{"formula": "PAt3", "sg": "R-3", "xc": "HSE06+D3(BJ)", "calculated Eg (direct) [eV]": 2.232, "directionally averaged hole effective mass (harmonic mean) [m_e]": 0.920}
{"formula": "MgCd4STe4", "sg": "I-4m2", "xc": "GGA-PBEsol", "calculated Eg (direct) [eV]": 0.872}
{"formula": "magnesium sulfide", "sg": "P3m1", "xc": "GW (G₀W₀@r2SCAN)", "calculated Eg (direct) [eV]": 5.313}
{"formula": "C7H5Br2NO2", "sg": "P-1", "case": "-1% uniaxial strain along [001]", "xc": "rVV10", "calculated Eg (direct) [eV]": 2.656}